Q: What does PET-OMAD-S (machine-learned potential) give for the point defect Cd_In (next to 1 P and 3 Sb) in In2PSb in R3m, No. 160 (1 in 14)?
A: The substitution energy E_sub is 0.48 eV.

Task: estimate the DFT (r2SCAN) result for the point defect Li_Cd in CdB4Sn in Pmmm, No. 47 (1 in 4).
Answer: substitution energy E_sub -1.88 eV

Task: estimate the DFT-LDA result for Cl substituting for S (site 1 of 3) in SnGeS3Se in P1 (1 in 18) (remark: doubtful: it includes the strain energy of another functional's geometry).
Answer: substitution energy E_sub 0.16 eV

Task: estimate the revTPSS result for As substituting for Si (site 1 of 5) in Ge7Si5 in R3 (1 in 10) (remark: doubtful: it includes the strain energy of another functional's geometry).
Answer: substitution energy E_sub 0.47 eV

Task: estimate the PBE+D3(BJ) result for the point defect P_S (site 3 of 4) in NbW3S8 in P-6m2, No. 187 (1 in 24).
Answer: substitution energy E_sub 1.86 eV

Task: estimate the PET-OMat-S (machine-learned potential) result for the point defect W_Mo in MoN in Amm2, No. 38 (under -3% of biaxial strain in the (10-10) plane, 1 in 16).
Answer: substitution energy E_sub 0.41 eV

Q: What does PET-MAD-S 1.6 (machine-learned potential) give for the point defect La_Ba in BaAlSi in P-6m2, No. 187 (1 in 8)?
A: The substitution energy E_sub is -0.47 eV.

Task: estimate the PET-OMat-S (machine-learned potential) result for the point defect Cd_Mn (next to 2 Mn and 6 Te) in Mn3PdTe4 in C2/m, No. 12 (1 in 12).
Answer: substitution energy E_sub 0.13 eV

Q: What does DFT (PBEsol) give for the point defect Zr_Ta in YTaW4 in F-43m, No. 216 (1 in 4)?
A: The substitution energy E_sub is -0.47 eV.

Task: estimate the PET-OMAD-S (machine-learned potential) result for the point defect Ga_Zn in Mg2Zn2S3Te in Amm2, No. 38 (1 in 8).
Answer: substitution energy E_sub 0.90 eV

Q: What does DFT (PBE) give for Si substituting for P in rock-salt SnP in Fm-3m (1 in 16) (remark: doubtful: it includes the strain energy of another functional's geometry)?
A: The substitution energy E_sub is 0.74 eV.

Q: What does MACE-MPA-0+D3(BJ) (machine-learned potential) give for the point defect Fe_Ga in InGaTe2 in P-6m2, No. 187 (1 in 8)?
A: The substitution energy E_sub is 1.64 eV.

Task: estimate the DFT (PBE) result for the point defect Ti_Zr in rock-salt ZrN in Fm-3m, No. 225 (1 in 16) (remark: doubtful: it includes the strain energy of another functional's geometry).
Answer: substitution energy E_sub 0.42 eV

Task: estimate the SevenNet-0 (machine-learned potential) result for Mo substituting for W in a sheet of WTe2 (1 in 12).
Answer: substitution energy E_sub -0.54 eV

Q: What does DFT (PBEsol) give for Ag substituting for Pt in CoPtSi2 in Pmn21 (1 in 8)?
A: The substitution energy E_sub is 2.47 eV.

Q: What does PET-OMat-S (machine-learned potential) give for the point defect Hf_Al in AlGaMgO4 in R3m, No. 160 (1 in 4)?
A: The substitution energy E_sub is -1.86 eV.

Q: What does PET-OMat-S (machine-learned potential) give for the point defect Sb_Se in Mg2SnZn3S3Se3 in P31m, No. 157 (1 in 9)?
A: The substitution energy E_sub is 2.01 eV.

Q: What does DFT (PBEsol) give for the point defect N_O (site 2 of 2) in layered Li2MnO3 (1 in 18)?
A: The substitution energy E_sub is 4.19 eV.

Task: estimate the PBE+D3(BJ) result for the point defect As_Se (site 1 of 3) in Hf2TiS3Se3 in P3m1, No. 156 (1 in 12).
Answer: substitution energy E_sub 1.51 eV

Task: estimate the AM05 result for Ge substituting for Si in HfVSi in P4/nmm (1 in 8) (remark: doubtful: it includes the strain energy of another functional's geometry).
Answer: substitution energy E_sub 0.39 eV

Task: estimate the DFT (PBE) result for the point defect P_S in α-MnS (1 in 16) (remark: not the ground state).
Answer: substitution energy E_sub 0.59 eV

Q: What does MACE-MPA-0 (machine-learned potential) give for O substituting for N in delta′-NbN in P63/mmc (1 in 18)?
A: The substitution energy E_sub is -0.43 eV.

Q: What does DFT (PBEsol) give for the point defect O_N (site 6 of 6) in In5AlN6 in P3m1, No. 156 (1 in 18) (remark: doubtful)?
A: The substitution energy E_sub is -2.40 eV.

Task: estimate the DFT-LDA result for As substituting for Ge in Ti4GeC3 in P-43m (1 in 4).
Answer: substitution energy E_sub -1.76 eV

Q: What does DFT (r2SCAN) give for the point defect Rb_Ba in Ba2SrSi6 in P-1, No. 2 (1 in 8)?
A: The substitution energy E_sub is 1.55 eV.

Task: estimate the DFT (PBE) result for the point defect Cl_S (next to 3 Re) in MoRe3S4Te4 in R3m, No. 160 (1 in 8) (remark: doubtful: it includes the strain energy of another functional's geometry).
Answer: substitution energy E_sub 1.42 eV

Task: estimate the DFT (PBEsol) result for the point defect O_N in Hf3AlN in Cmcm, No. 63 (1 in 6).
Answer: substitution energy E_sub -1.25 eV

Task: estimate the vdW-DF-cx result for the point defect In_Pb in La2PbSnO6 in R-3, No. 148 (1 in 4) (remark: doubtful: it includes the strain energy of another functional's geometry).
Answer: substitution energy E_sub 0.44 eV

Task: estimate the DFT (PBE) result for O substituting for C in hexagonal WC in P-6m2 (under +0.5% of biaxial strain in the (0001) plane, 1 in 18).
Answer: substitution energy E_sub -1.46 eV

Q: What does DFT (r2SCAN) give for Co substituting for Cu in Al2Cu in P-3m1 (1 in 9)?
A: The substitution energy E_sub is -0.16 eV.

Task: estimate the PBE+D3(BJ) result for the point defect Ge_Ga (site 1 of 4) in Ga4Se3S in P3m1, No. 156 (1 in 16).
Answer: substitution energy E_sub 1.54 eV

Task: estimate the PET-OMat-S (machine-learned potential) result for Ga substituting for Al (site 2 of 5) in WMoAl10 in P312 (1 in 30).
Answer: substitution energy E_sub 0.46 eV